LaCu2Zn intermetallic [Pnma] by DFT (r2SCAN) → electrons per atom (filled shells, Zn 3d) 9.9, band centre from the Fermi level (filled shells, Zn 3d) -7.36 eV